First-principles data

(011) NbICl3 surface (space group #71) by r²SCAN+rVV10 => surface energy σ 0.11 J/m²
(010) Nb2SiTe4 surface (space group #2) by r²SCAN+rVV10 => surface energy σ 0.17 J/m²
(110) Ba5GeBr4 surface (space group #87) by r²SCAN => surface energy σ 0.27 J/m²
Zn3V2O8 (space group Cmce), (130) surface by r²SCAN => surface energy σ 0.69 J/m²
(110) Al7Cu5Sr surface (space group #44) by r²SCAN => surface energy σ 1.29 J/m²
Sc2Ni (space group Fd-3m), (110) surface, no spin by r²SCAN+rVV10 => surface energy σ 1.74 J/m²
(310) skutterudite Co4KSb12 surface by r²SCAN => surface energy σ 0.83 J/m²
(103) ZnLiCsS2 surface (space group #119) by r²SCAN+rVV10 => surface energy σ 0.49 J/m²
(11-20) HgBaO2 surface (space group #166) by r²SCAN+rVV10 => surface energy σ 0.53 J/m²
(221) Heusler AlNi2Sc surface, non-spin-polarized by r²SCAN => surface energy σ 1.87 J/m²
(10-10) AuCoO2 surface (space group #194), non-spin-polarized by r²SCAN => surface energy σ 1.30 J/m²
(02-21) Ag3SbTe3 surface (space group #161) by r²SCAN+rVV10 (remark: perhaps lowered by a distortion) => surface energy σ 0.35 J/m²
CoAl6 (space group Cmcm), (111) surface, no spin by PBEsol => surface energy σ 1.02 J/m²
niobium mononitride (NbN) (space group #189), (11-20) face by r²SCAN => surface energy σ 2.82 J/m²
(131) Fe13Ge2 surface (space group #2) by r²SCAN => surface energy σ 2.21 J/m²
(10-4) YKGeS4 surface (space group #4) by r²SCAN => surface energy σ 0.27 J/m²